Benchmark for alpha-CO

C11: measured: 2.41 GPa (α, 61 K, ultrasonic) | calculated: DFT (LDA) -0.06 GPa; HSE06+D3 3.49 GPa; PBEsol+D3 -4.03 GPa; BEEF-vdW 5.68 GPa; PET-MAD-S 1.6+D3(BJ) (machine-learned potential) 4.71 GPa; r2SCAN+rVV10 5.83 GPa; optPBE-vdW 4.94 GPa; rev-vdW-DF2 2.56 GPa; r2SCAN+D3(BJ) 4.61 GPa
Lattice constant a: measured: 5.64 Å (cubic) | calculated: HSE06+D3 5.607 Å; rev-vdW-DF2 5.523 Å